Formula	Space group	System	Functional	Result
C	Fd-3m	Tc on C's site, charge +1, spin 1, about Td symmetry, nucleus: C with 4 C at 1.52 to 1.54 Å, 5.06 Å from the atom with the most spin, mean of 12 alike	PBEsol on HSE06 geometries	isotropic ¹³C hyperfine coupling a 0.87 MHz; axial ¹³C hyperfine coupling b (A∥ = a + 2b) 0.21 MHz; net spin on the atom (in its Voronoi cell) 0.002 electrons
4H-silicon carbide	-	chlorine substitutional on carbon adjacent to a vanadium substitutional on silicon, 4H polytype, charge -1, spin 3/2, on the hexagonal site of C and the hexagonal site of Si, about Cs symmetry, nucleus: C with 4 Si at 1.87 to 1.90 Å, 3.3 Å from the atom with the most spin, mean of 2 alike	HSE06	isotropic ¹³C hyperfine coupling a 5.55 MHz; axial ¹³C hyperfine coupling b (A∥ = a + 2b) 1.07 MHz; net spin on the atom (in its Voronoi cell) 0.027 electrons; net s spin on the atom (in its PAW sphere) 0.003 electrons; net p spin on the atom (in its PAW sphere) 0.009 electrons